compound & symmetry & case & method & remark & theoretical electronic band gap [eV] & observed \\
\hline
NaBiW2Se8 & C2/m & - & HSE06 & - & 0.38 & - \\
KHg4Bi3 & P4/mmm & -4.5% biaxial strain in the (001) plane & HSE06 & - & 0.00 & - \\
trigonal Au₂Ni₇ & P-31m & - & PBEsol & - & 0.00 & - \\
FeCuGe & Cmcm & on the lattice of FeCuSi & HSEsol & - & 0.00 & - \\
triclinic C₁₄H₄S₁₂ & P-1 & - & LDA & - & 0.94 & - \\
trigonal CdCuNaS₂ & P3m1 & at p = 3 GPa & DSH & - & 2.09 & - \\
tetragonal CuHgLiSnTe₄ & I-4 & - & PBEsol & doubtful: the gap is so narrow that the bands may be crossed or inverted & 0.03 & - \\
Ti2VTe4 & P-1 & +2.4% biaxial strain in the (001) plane, other dimensions held & r2SCAN & - & 0.00 & - \\
trigonal B₂Hf₃N & P-3m1 & +2.4% uniaxial deformation along [0001], cell otherwise fixed & HSE06 & - & 0.00 & - \\
orthorhombic Cu₃InPbS₄ & Ama2 & - & vdW-DF2 & - & 0.73 & - \\
LiZn2SbSe4 & I-42m & - & SCAN+rVV10 & - & 0.94 & - \\
monoclinic CGaNbTa & Pm & - & PBEsol & - & 0.00 & - \\
cubic O₆RuScSr₂ & Fm-3m & - & HSE06 & not the ground state & 1.87 & - \\
rhombohedral Sb₂SiTe₄ & R3m & R3m configuration, 10% heteroatomic pairs & HSE06 & - & 0.00 & - \\
monoclinic ordered Hg₀.₂Zn₀.₈S₀.₄Te₀.₆ & Cm & (001) plane strained biaxially by -2.25% & PBEsol & - & 0.52 & - \\
trigonal C₃MoSiV & P3m1 & - & r2SCAN & - & 0.00 & - \\
tetragonal Mn₂Pd₉Zr & P4/mmm & uniaxial strain ∥ [100]: +2.4% & OFR2 & - & 0.00 & - \\
orthorhombic Ag₅Al₆ & Immm & - & HSE06 & - & 0.00 & - \\
tetragonal O₆Pb₂RuTa & P4/mmm & - & HSEsol & - & 0.00 & - \\
monoclinic Nb₂O₁₁SrTa₂ & Cm & - & PBEsol & - & 3.20 & - \\
tetragonal FePd₄Sc₅ & P4/mmm & - & r2SCAN+SOC & - & 0.00 & - \\
orthorhombic AlMg₅Ni₆ & Immm & - & HSE06 & - & 0.00 & - \\
orthorhombic O₂Ti & Cmc2₁ & - & HSE06 & - & 4.99 & O2Ti (phase not stated): band gap = 3.2 eV (pure) \\
rhombohedral Bi₈Te₃ & R-3m & at p = 6 GPa & HSE06 & - & 0.00 & - \\
triclinic Hg₂S₆SnZn₃ & P1 & uniaxial strain ∥ [100]: -3.6% & HSE06 & - & 1.12 & - \\
hexagonal BrSbSe & P6₃mc & - & DD-r2SCANH & - & 1.60 & BrSbSe (SbSI type, Pnma): band gap = 1.84 eV \\
WOCl2 & C2/m & at 3 GPa & HSE06 & - & 0.00 & - \\
orthorhombic Ge₂MoSi₄Ti₂ & C222 & - & LDA & - & 0.00 & - \\
Y4HfAu5 & P4/mmm & on the lattice of Y4HfRh5 & r2SCAN & - & 0.00 & - \\
tetragonal CCoEr & P4₂/mmc & - & HSE06 & - & 0.00 & - \\
tetragonal CdCuSe₄Zn₂ & I-42m & fixed MgCuZn₂Se₄ cell & HSE06 & - & 0.00 & - \\
tetragonal CdHfN₂ & I4₁/amd & - & HSE06 & - & 1.61 & - \\